DFT results

Task: estimate the harmonic transition-state theory on optB88-vdW//rev-vdW-DF2 result for the reaction Si3H8* + I* → SiH3SiH2SiH2* + HI* on Si-terminated Mo5Si3(110) (remark: the same calculation in rev-vdW-DF2 missed its lab check on barriers; a bond is so stretched that an adsorbate may be little more than its pieces; only an estimate, as no saddle converged; a reactant or product has no intact minimum).
Answer: log10(k_rev/s⁻¹) at 300 °C, per site at unit coverages 12.0

Task: estimate the harmonic transition-state theory on optB88-vdW//rev-vdW-DF2 result for the reaction MoO(acac)2(OH)* → MoO2(acac)2* + H* on Mo(111) (acac: acetylacetonate) (remark: the same calculation in rev-vdW-DF2 missed its lab check on barriers; the barrier may be far too high, as the path may not begin at the reactant's lowest pose).
Answer: log10(k_rev/s⁻¹) at 300 °C, per site at unit coverages 0.4